First-principles data

Formula	System	Method	Remark	Energetically favoured charge state with EF at the top of the Si₀.₅Ge₀.₅ valence band [e]	q(EF = E_CBM), Si₀.₅Ge₀.₅ [e]
a Si vacancy near the interface of pseudomorphic Si0.5Ge0.5 on Si(001)	4.8 Å into the Si from interface 1, at a site bonded to 4 Si	HISS	one site in one model; shallow levels aren't counted	0.00	-2